Formula & Method & Valence offset (film less substrate) [eV] & Conduction offset (film less substrate) [eV] \\
\hline
orthorhombic Sb$_2$S$_3$(100) covered by orthorhombic HfGeTe$_4$(010) & r²SCAN+rVV10 with HSE06 band edges & 1.01 & -0.120 \\